DFT results

amorphous SiO2 with 4.1 OH per nm², reaction O-[C8H11O2Si]* + HfCp(NMe2)3 → O-Hf(C5H5)(NMe2)2* + [C8H11O2Si]NMe2 (HfCp(NMe2)3 = (cyclopentadienyl)tris(dimethylamido)hafnium) at a full inhibitor layer of trimethoxy(phenyl)silane (bound by SiPh(OMe)3 + H* → SiC8H11O2* + CH4O; 2.1 per nm²), less one molecule per cell,, 1.45 nm² cell
functional: rev-vdW-DF2//r²SCAN+rVV10
remark: not checked against measurements; an unconfirmed saddle; one patch of a glass that a learned potential made; the reference layer relaxed to a lower form; the slab has a lower form
ΔETS (vs. separated reactants): 0.85 eV
activation barrier from the adsorbed state: 1.85 eV

amorphous HfO2 with 6.7 OH per nm², reaction O-H* + MoCl5 → O-MoCl4* + HCl at a full inhibitor layer of bis(dimethylamino)dimethylsilane (bound by SiMe2(NMe2)2 + H* → SiC4H12N* + C2H7N; 1.7 per nm²), 1.19 nm² cell
functional: optB88-vdW//r²SCAN+rVV10
remark: not checked against measurements; from a constrained structure, not a true saddle; one patch of a glass that a learned potential made
ΔETS (vs. separated reactants): -0.53 eV
activation barrier from the adsorbed state: 0.37 eV
change in transition-state energy due to the inhibitor (inhibited − uninhibited, most favorable site on each): 1.35 eV

a-SiC:H (42 at.% H, Si₄₀C₄₄H₆₀), reaction Si-CH3 + H2 → Si-H + CH4 of one molecule with one Si-CH3 bond, at a representative 1.88 Å Si–C bond, with the attacked Si coordinated by 4 C, and the leaving C by 3 H and 1 Si at 106°, 108° and 120° to that bond
functional: r²SCAN+rVV10
remark: barely checked against measurements; the glass is a bond-switching model; other bonds change too; probably about 0.2 eV too low, to judge by coupled cluster on molecules
energy of the transition state with respect to the separated reactants (free molecule and glass): 2.97 eV
barrier height from the molecule's lowest-energy configuration adjacent to the bond: 2.84 eV

OH/NH-covered β-Si₃N₄(0001), with 6.0 OH nm⁻² and 6.0 NH nm⁻², reaction O-H* + HfCl4 → O-HfCl3* + HCl at a full inhibitor layer of bis(dimethylamino)dimethylsilane (bound by SiMe2(NMe2)2 + H* → SiC4H12N* + C2H7N; 2.0 per nm²), simulation cell cross-section 1.50 nm²
functional: r²SCAN+rVV10
remark: not checked against measurements; the slab has a lower form
ΔETS (vs. separated reactants): 0.56 eV
activation barrier from the adsorbed state: 1.40 eV
change in transition-state energy due to the inhibitor (inhibited − uninhibited, most favorable site on each): 0.47 eV
reaction energy to the adsorbed products, relative to the separated reactants: 0.49 eV
reaction energy from the separated reactants to the separated products: 0.58 eV

pristine TiN(100), reaction Ru(chd)(CO)3 → C9H7O3Ru* + H* (by C-H scission, on the surface's metal atoms; Ru(chd)(CO)3 = tricarbonyl(1,3-cyclohexadiene)ruthenium) at a full inhibitor layer of pyridine (bound by pyridine → C5H4N* + ½ H2; 4.5 per nm²), simulation cell cross-section 1.78 nm²
functional: r²SCAN+rVV10
remark: not checked against measurements; from a constrained structure, not a true saddle
ΔETS (vs. separated reactants): 3.10 eV
change in transition-state energy due to the inhibitor (inhibited − uninhibited, most favorable site on each): 3.45 eV

amorphous Al₂O₃ film surface with an areal OH density of 7.2/nm², reaction O-H* + MoO2Cl2 → O-MoO2Cl* + HCl at a full inhibitor layer of butyl(dimethylamino)dimethylsilane (bound by SiMe2(nBu)(NMe2) + H* → SiC6H15* + C2H7N; 2.7 per nm²), simulation cell cross-section 1.11 nm²
functional: HSE06-D3(BJ)//r²SCAN+rVV10
remark: not checked against measurements; one patch of a glass that a learned potential made; the slab has a lower form
ΔETS (vs. separated reactants): 1.23 eV
activation barrier from the adsorbed state: 1.78 eV
reaction energy to the adsorbed products, relative to the separated reactants: 0.93 eV
reaction energy from the separated reactants to the separated products: 0.52 eV

clean Ru(0001) surface, reaction [C3H7O]* + HfCl4 → Cl* + [C3H7O]HfCl3 at a full inhibitor layer of isopropanol (bound by iPrOH → C3H7O* + ½ H2; 3.8 per nm²), simulation cell cross-section 1.57 nm²
functional: rev-vdW-DF2//r²SCAN+rVV10
remark: not checked against measurements; from a constrained structure, not a true saddle; the top may be a constrained point on the way into the layer
ΔETS (vs. separated reactants): 0.31 eV

clean W(110) surface, reaction [CH3S]* + HfCp(NMe2)3 → NMe2* + [CH3S]Hf(C5H5)(NMe2)2 (HfCp(NMe2)3 = (cyclopentadienyl)tris(dimethylamido)hafnium) at a full inhibitor layer of methanethiol (bound by MeSH → CH3S* + ½ H2; 8.1 per nm²), less one molecule per cell,, simulation cell cross-section 1.48 nm²
functional: rev-vdW-DF2//r²SCAN+rVV10
remark: not checked against measurements; from a constrained structure, not a true saddle; the reference layer relaxed to a lower form
ΔETS (vs. separated reactants): 4.76 eV

hydrogen-free silicon oxycarbide glass with 9 atomic percent carbon (simulated as Si₄₂C₁₀O₆₄), reaction Si-C + H2O → Si-OH + H-C of one molecule with one Si-C bond, at one 1.98 Å bond picked for a low product, with the attacked Si bonded to 3 O and 1 C, and the leaving C to 4 Si at angles of 108°, 108° and 120° to the bond
functional: r²SCAN on r²SCAN+rVV10 geometries
remark: barely checked against measurements; the glass is a bond-switching model; probably about 0.2 eV too low, to judge by coupled cluster on molecules; the highest of 3 saddles; a higher saddle may lie on the way
energy of the transition state with respect to the separated reactants (free molecule and glass): 0.74 eV

amorphous TiO2 with 4.1 OH per nm², carrying the product of O-H* + MoF6 → O-MoF5* + HF (with that O pulled off the surface in the product's settled form), reaction MoOF5* + H2 → MoHOF4* + HF, 1.46 nm² cell
functional: r²SCAN+rVV10
remark: not checked against measurements; one patch of a glass that a learned potential made; the precursor's own reaction is doubtful; the reference surface relaxed to a lower form; the surface rearranged as it relaxed
ΔETS (vs. separated reactants): 1.49 eV
reaction energy to the adsorbed products, relative to the separated reactants: 1.08 eV
reaction energy from the separated reactants to the separated products: 1.60 eV
ΔE_rxn (separated reactants → separated products, surface annealed): 1.40 eV
energy of desorption of the volatile product: 0.52 eV

wurtzite CoO(0001) with 5.7 bridging OH per nm² (a model of native cobalt oxide), reaction MoCl5 → MoCl4* + Cl* at a full inhibitor layer of aniline (bound by aniline + OH* → C6H6N* + H2O; 3.6 per nm²), simulation cell cross-section 1.40 nm²
functional: HSE06-D3(BJ)//r²SCAN+rVV10
remark: not checked against measurements; its electronic state is in doubt; the top may be a constrained point on the way into the layer
ΔETS (vs. separated reactants): -1.19 eV
change in transition-state energy due to the inhibitor (inhibited − uninhibited, most favorable site on each): 3.04 eV